Simulation summary

sodium manganese chloride Na₂Mn₃Cl₈ (R3̄m, #166), (101̄1)-oriented surface, half a layer of Cl termination above Na, from the bulk band edges by hybrid DFT (HSE06) → E_vac − E_VBM 7.81 eV
BiCoSeO6 (P-31c), (10-12) surface, ending in 3 O over O, from the bulk band edges by r2SCAN+U → E_vac − E_VBM 7.23 eV
lutetium copper oxide LuCu₂O₄ (I4₁/a, #88), (1 0 1)-oriented surface, O termination above LuO, from the bulk band edges by hybrid DFT (HSE06) → E_vac − E_VBM 6.53 eV
triclinic Gd₂Si₂O₇ (0 1 0) surface, O (out of 3 O) termination above O, 2 O (out of 3 O) and Si, from the bulk band edges by hybrid DFT (HSE06) → E_vac − E_VBM 8.30 eV